First-principles data

We ran r²SCAN on triclinic Sr7LaMnNb15O48 [#1] and found that its G is 66 GPa and its Young's modulus is 169 GPa.
When the (100) surface of Nb2O3 [C2/c] is calculated with RPBE, the RPBE E_ads(N2, molecular) is -0.21 eV.
We ran r2SCAN+U on SrCa15LaCu31O64 [P1] and found that its ρ_calc is 5.07 g cm⁻³ and its energy relative to the most stable decomposition products is 22 meV per atom.
We ran r2SCAN+rVV10 on NiNb3F18 [R-3] and found that its ρ_calc is 3.96 g cm⁻³, its energy relative to the most stable decomposition products is 24 meV per atom and its cohesive energy is 4.96 eV/atom.